Calculated properties

One impact of a neutral 25 eV H atom on bare W(110) slab (incident along the normal, aimed at a point 0.1 Å from the highest W atom, on a line that passes 0.10 Å from W at the top and 1.48 Å from W 2.1 Å below the top, slab at 0 K) was studied in r²SCAN molecular dynamics (remark: not checked against measurements; one trajectory, not a mean; leaves out the loss to the electrons, which may be larger), where its kinetic energy of the reflected H equals 24.55 eV, its share of its energy that the reflected H keeps equals 98.2 %, its exit angle of the reflected H (from the normal) equals 18 degrees and its scattering angle of the reflected H (from its incident direction) equals 162 degrees.

One impact of a neutral 5 eV H atom on HfO2(-111) (monoclinic, fluorinated, 18.3 F/nm²) (incident along the normal, aimed at a point 0.1 Å from the highest Hf atom, on a line that passes 0.54 Å from F 1.8 Å above the top and 0.10 Å from Hf at the top, slab at 0 K) was studied in r²SCAN molecular dynamics (remark: not checked against measurements; the total energy wasn't well conserved; one trajectory, not a mean), where its kinetic energy of the reflected H equals 4.27 eV and its share of its energy that the reflected H keeps equals 85.4 %.